At the r2SCAN level, Ge₆Mg₄Rh₇ (Im3̄m) shows a free-carrier plasma frequency of 3.39 eV, an rms electron group velocity at E_F of 4.08 ×10⁵ m/s and an electrical resistivity times electron MFP of 18.2 ×10⁻¹⁶ Ω m².

At the r2SCAN level, La2Ni2Ge (Immm) shows a bare intraband plasma frequency ħω_p of 2.56 eV, a lowest unscreened intraband plasma energy over electric-field directions of 2.37 eV, a lowest plasmon energy ħω_pl of 12.70 eV, a solar absorptance α_s (opaque) of 45 %, a luminous transmittance of a 10 nm thick film of 20 % and an energy width ΔE of the hyperbolic window of 0.00 eV.